Simulation summary

PBEsol run on Mg diffusion along the Σ3(111)[1-10] symmetric tilt GB in bcc Mo (remark: the same calculation in r2SCAN missed its lab check) finished: diffusion barrier of the Mg_MoV_Mo pair along [1-10] = 1.58 eV, diffusion barrier of the Mg_MoV_Mo pair along [11-2] = 1.58 eV, E_m^[1-10] (Mg interstitial/interstitialcy) = 1.72 eV, E_m^[11-2] (Mg interstitial/interstitialcy) = 1.72 eV